Simulation summary

Crystal; Case; Method; Remark; Lattice relaxation energy in charge state +1, starting from the relaxed structure of charge state 0 [eV]; Huang-Rhys parameter for charge state +1, from the relaxed geometry of charge state 0; Effective phonon energy ħΩ in charge state +1, along the +1/0 configuration coordinate [meV]; Lattice relaxation energy in charge state 0, starting from the relaxed structure of charge state +1 [eV]; Huang-Rhys parameter for charge state 0, from the relaxed geometry of charge state +1; Effective phonon energy ħΩ in charge state 0, along the +1/0 configuration coordinate [meV]
monoclinic HfO2; F–vacancy complex (F_O–V_O), at O sites with 4 Hf neighbors (average 2.20 Å) and 3 Hf neighbors (average 2.08 Å), spin moment 0 μB in the +1 charge state and 1 μB in the 0 charge state; HISS; such values missed their lab check; 0.92; 25; 29; 0.84; 23; 29